Simulation summary

Crystal & System & Theory & Remark & Result \\
\hline
monoclinic P21/c Hf$_{0.5}$Zr$_{0.5}$O$_{2}$ with 3.12% anion-site N doping and 1.56% of O sites vacant for charge compensation & stress-free, Hf$_{16}$Zr$_{16}$O$_{61}$N$_{2}$ SQS supercell, one configuration & r²SCAN+rVV10 & - & effective coordination number of Hf 6.6; mean bond length of Hf 2.126 Å; effective coordination number of Zr 6.7; mean bond length of Zr 2.142 Å; effective coordination number of O 3.4; mean bond length of O 2.135 Å \\
the reaction AlH(CH3)I* → AlHI* + CH3* on Al/Sc-terminated Al3Sc(111) & - & harmonic transition-state theory on r²SCAN+rVV10//rev-vdW-DF2 & the same calculation in rev-vdW-DF2 missed its lab check on barriers & log10 of the forward rate constant in s⁻¹ (200 °C) 3.4; log10 of the forward rate constant in s⁻¹ (300 °C) 4.9; log10 of the forward rate constant in s⁻¹ (400 °C) 6.0; log10 of the backward rate constant in s⁻¹ (300 °C, per site at unit coverages) 7.5; log10 of the reaction probability per collision from the gas (300 °C) 0.0 \\
Sn in place of one Rh atom 0.7 Å below the stepped Rh(211) surface & - & RPBE on rescaled rev-vdW-DF2 geometries & the same calculation in rev-vdW-DF2 missed its lab check on pure metals & substitution energy (Sn taken from solid α-Sn, Rh returned to solid Rh) -1.82 eV; segregation energy (from the like site 4.5 Å deep, negative if this site is favored) -1.48 eV \\
non-crystalline silicon oxycarbide containing 9 atom % C but no H (simulation cell Si$_{42}$C$_{10}$O$_{64}$) & one Ar atom & r²SCAN on r²SCAN+rVV10 geometries & not checked against measurements; the glass is a bond-switching model & solution energy at the lowest site (from the free gas, negative if bound, median over 5 cells) -0.08 eV \\
SiCH₃ adsorbed on the O-precovered (7.7 nm⁻²), Co/Si-terminated CoSi(100) surface & 1.17 nm² cell & rev-vdW-DF2 & this method missed its lab check on clean surfaces; the surface itself rearranges; the layer rearranges into a lower form than its reference & formation energy (against CH4(g), SiH4(g) and H2(g)) -0.63 eV; change in adsorption energy from the clean surface (positive if weaker) -0.30 eV \\
α-Al$_{2}$O$_{3}$ & $\mathrm{Vac_{Al}}$, charge +1, spin 1, about C1 symmetry, nucleus: O with 1 O at 1.48 Å and 2 Al at 1.99 to 2.10 Å, 2.7 Å from the atom with the most spin & DFT-HSE06 & the state is in doubt & net p spin on the atom (in its PAW sphere) 0.031 electrons \\
Ru(0001), with a quarter layer of O in hcp hollows (2×2) & C atom (bonded to 2 H and 2 C; one of 2 alike) of intact adsorbed BuNH2, coverage 0.99 per nm² & r²SCAN on r²SCAN+rVV10 geometries & the hole is probably overscreened in this small cell & Bader charge of C (with the core hole, counting its charge) -1.07 e; adsorbate's gain of Bader electrons with the core hole (which overstates the charge transfer) 0.25 \\
an isolated pair of neutral K and Te atoms & lowest electronic state found, head-on collision, by centre-of-mass energy & scalar-relativistic r²SCAN & not checked against measurements & distance of closest approach (at 1000 eV) 0.603 Å; distance of closest approach (at 3000 eV) 0.4091 Å \\
amorphous HfO$_{2}$ with 6.7 OH/nm² & tetrakis(ethylmethylamido)hafnium adsorbed on a full inhibitor layer of bis(dimethylamino)dimethylsilane (bound by SiMe2(NMe2)2 + H* → SiC4H12N* + C2H7N; 1.7 per nm²), A = 1.19 nm², P = 10 Pa & transition-state theory on rev-vdW-DF2//r²SCAN+rVV10 & not checked against measurements; one patch of a glass that a learned potential made; with estimated vibrations & log10 of the equilibrium fractional coverage by the intact molecule, ignoring reactions (250 °C) -9.3 \\
Ni_Mo defect in a free-standing 2H-MoTe$_{2}$ monolayer & - & DFT-HSE06 & - & highest stable charge 1 e; lowest stable charge -1 e \\
polar orthorhombic (space group No. 29) HfO$_{2}$ with La on 6.25% of cation sites, compensating V_O on 1.56% and uncompensated V_O on 3.12% of O sites & fully relaxed, one Hf$_{30}$La$_{2}$O$_{61}$ special quasirandom structure (SQS), single-domain, x_1 along the long axis and x_3 along P, with P referenced to fluorite & r²SCAN+rVV10 & not checked against measurements & elastic constant C11 362 GPa; elastic constant C22 366 GPa; elastic constant C33 362 GPa; elastic constant C23 123 GPa; elastic constant C13 112 GPa; elastic constant C12 141 GPa \\
NO(ads) on W(110) & slab area 1.14 × 10⁻¹⁴ cm² per cell & rev-vdW-DF2 & at best metastable in rev-vdW-DF2 & mean adsorption energy per adsorbate (negative if bound) (0.9 per nm²) -3.78 eV; mean adsorption energy per adsorbate (negative if bound) (3.5 per nm²) -3.83 eV; mean adsorption energy per adsorbate (negative if bound) (5.3 per nm²) -3.79 eV; mean adsorption energy per adsorbate (negative if bound) (17.6 per nm²) -2.14 eV \\
one Cl atom replacing one O atom in a-InGaZnO$_{4}$ cooled at a rate of 270 K ps⁻¹ & charge +1, as a chloride ion, with Cl bonded to Ga at 2.47 Å, In at 2.50 Å, In at 2.81 Å & DFT-r2SCAN & a learned potential made the glass & highest harmonic wavenumber of the defect's atoms, with the host held 296 cm-1; Bader charge of that Cl -0.68 e \\
CH$_{2}$C* + O* → CHC* + OH* on Ir(111) & - & rev-vdW-DF2 & - & C-H distance in the transition state (breaking bond) 1.45 Å; H-O distance in the transition state (forming bond) 1.18 Å; magnitude of the transition state's imaginary frequency (rigid slab) 1315 cm-1; net Bader charge on the adsorbate in the transition state -0.93 e; zero-point correction to the forward barrier -0.17 eV \\
Cl-loss channel forming PH⁻ in DEA to gaseous PHCl & - & B2GP-PLYP-D3(BJ)//ωB97X-D3(BJ) & not checked against measurements & thermochemical threshold energy at 0 K 2.34 eV \\
Cl-terminated Si$_{0.5}$Ge$_{0.5}$(100)-(2×1) surface with one Cl per dimer atom & etch step (*Si)2GeCl2 + Cl(g) → (*Si)GeCl3 + *Si• (Cl• breaking the Ge-Si back bond, from the Ge side; once the site has reacted with 1 Cl2), Ge site, starting bonds (Å): Cl 2.14, Cl 2.24, Si 2.37, Si 2.46, cell 1.22 nm² & rev-vdW-DF2//r²SCAN+rVV10 & not checked against measurements; includes the strain of a crowded layer; one random arrangement of the alloy; without the halogen atom's spin-orbit coupling & adsorption energy before reaction (negative if bound) -0.41 eV \\